{"formula": "Al6 Nb1 W1", "sg": "C2/m", "xc": "PBEsol", "formation energy [eV per atom]": -0.26}
{"formula": "Cu1 Ni1 Ti1 W1", "sg": "P4mm", "xc": "r²SCAN", "remark": "doubtful: it includes the strain energy of another functional's geometry", "formation energy [eV per atom]": 0.04}
{"formula": "Hf2WGa3", "sg": "R-3m", "xc": "PBEsol", "formation energy [eV per atom]": -0.36}
{"formula": "As2 La1 Li3", "sg": "P-3m1", "xc": "PBEsol", "formation energy [eV per atom]": -1.02}
{"formula": "Al6 Ni1 Zn2", "sg": "P-62m", "xc": "PBEsol", "formation energy [eV per atom]": -0.15}
{"formula": "Au3 Ba1 Ge1", "sg": "P4/nmm", "xc": "vdW-DF3-opt2", "remark": "doubtful: it includes the strain energy of another functional's geometry", "formation energy [eV per atom]": -0.54}
{"formula": "Mo2 Re1 S1 Se5", "sg": "Cm", "case": "two-dimensional structure, 1 ML", "xc": "PET-OMat-S (machine-learned potential)", "remark": "doubtful: it includes the strain energy of another functional's geometry", "formation energy [eV per atom]": -0.56}
{"formula": "Al4 As3 In1 Sb2", "sg": "C2", "xc": "HSE06", "formation energy [eV per atom]": -0.44}
{"formula": "Pd2 S2 Y7", "sg": "Imm2", "xc": "PBEsol", "formation energy [eV per atom]": -1.06}
{"formula": "TiSe2", "sg": "R-3m", "case": "sheet, 1 layer", "xc": "optB88-vdW", "formation energy [eV per atom]": -1.13}
{"formula": "Al2 As6 Ga5 In1 P2", "sg": "Fmm2", "xc": "PET-OMat-S (machine-learned potential)", "formation energy [eV per atom]": -0.37}
{"formula": "orthorhombic IrSi", "xc": "LDA", "remark": "doubtful: it includes the strain energy of another functional's geometry", "formation energy [eV per atom]": -0.73, "experiment": "formation enthalpy -134 kJ/mol (298 K)"}
{"formula": "Hf2Nb3TiC6", "sg": "C2/m", "xc": "PBEsol", "formation energy [eV per atom]": -0.82}
{"formula": "Nb2 S4 Se2 W1", "sg": "Cm", "case": "two-dimensional structure, 1 ML", "xc": "PET-OMAD-S (machine-learned potential)", "remark": "doubtful: it includes the strain energy of another functional's geometry", "formation energy [eV per atom]": -0.96}
{"formula": "Ba1 Ga1 Pt1", "sg": "P213", "xc": "r²SCAN", "formation energy [eV per atom]": -0.92}
{"formula": "Ir1 Mn4 Pt3 Sn4", "sg": "P-43m", "xc": "TM", "formation energy [eV per atom]": -0.25}
{"formula": "Cs4 O4 Rh1", "sg": "C2/m", "xc": "MACE-MPA-0 (machine-learned potential)", "formation energy [eV per atom]": -1.19}
{"formula": "Co8Li3ZnGe4", "sg": "I4/mmm", "xc": "PBEsol", "formation energy [eV per atom]": -0.09}
{"formula": "O11 Pb1 Ta2 V2", "sg": "R-3m", "xc": "PBEsol", "formation energy [eV per atom]": -2.52}
{"formula": "Br2 Nb1 O1", "sg": "C2", "case": "two-dimensional structure, 1 ML", "xc": "LDA", "remark": "doubtful: it includes the strain energy of another functional's geometry", "formation energy [eV per atom]": -1.99}
{"formula": "Ca1 Hf1 O8 V2", "sg": "I-4m2", "xc": "PBEsol", "formation energy [eV per atom]": -2.93}
{"formula": "In7AlPSb7", "sg": "Pm", "xc": "MS1", "remark": "doubtful: it includes the strain energy of another functional's geometry", "formation energy [eV per atom]": 0.02}
{"formula": "Ag4 Be2 Ge1 Si1 Te8", "sg": "Amm2", "xc": "PBEsol", "formation energy [eV per atom]": -0.06}
{"formula": "ordered MoP1.5As0.5", "sg": "Cm", "xc": "PET-OMAD-S (machine-learned potential)", "formation energy [eV per atom]": -0.54}